Simulation summary

Within DFT (PBEsol), In3GaP2Sb2 (Cm) (at 1 GPa) (remark: without LO-TO splitting) is found to have a highest Γ-point phonon frequency of 324 1/cm.
Within DFT (PBEsol), CdZnSi2SbP3 (P1) (at 8 GPa) (remark: without LO-TO splitting) is found to have a highest Γ-point phonon frequency of 529 1/cm.
Within DFT (PBEsol), TiNb2RuN4 (Pmm2) (remark: without LO-TO splitting) is found to have a highest Γ-point phonon frequency of 726 1/cm.
WSe3 (tungsten triselenide) (Pm-3m) was studied in SOGGA11 (remark: without LO-TO splitting), where its highest Γ-point phonon frequency equals 219 1/cm.